Computed values

An O atom (bonded to 2 In and 2 Zn; 2.52 Å from the defect) at an O vacancy with one H 2.2 Å away (charge -1; as H on metal; the missing O was bonded to 2 In and 1 Zn; the metals nearest to the vacant site are In at 1.6 Å, Zn at 1.7 Å, In at 2.4 Å, Ga at 3.3 Å and In at 3.5 Å) in a-In–Ga–Zn–O with cation ratio In:Ga:Zn = 3:1:1 was studied in HSE06 on r2SCAN geometries (remark: such values missed their lab check; a learned potential made the glass; it may ionize in a larger cell; metals trap two of the electrons, and in HSE06 such forms are almost never as stable as charge +1), where its ¹⁷O quadrupolar coupling constant C_Q equals -1.85 MHz.